formula & symmetry & system & lab value & theory & result \\
\hline
LaPdSn & Pnma & - & - & r²SCAN & ΔH_f -0.97 eV/atom \\
cation-ordered orthorhombic ZnTiN2 & - & - & - & r²SCAN & optical dielectric constant 7.24; lowest zone-center optical phonon frequency 125 cm-1; highest Γ-point phonon frequency including LO–TO splitting 822 cm-1; mean infrared-active phonon frequency 404 cm-1 \\
cubic BaF2 & Fm-3m & - & density 4.9 g/cm³, cohesive energy 366.7 kcal/mol & r²SCAN & density 4.90 g/cm³; energy relative to the most stable decomposition products -848 meV/atom; cohesive energy 5.45 eV/atom \\
Sb4Te3 & R-3m & gap: HSE06, wavelength: 193, period: 100, width: 30, height: 150 & - & r²SCAN, with independent particles & film n at 193 nm 1.26; 193 nm k value of the film 1.37 \\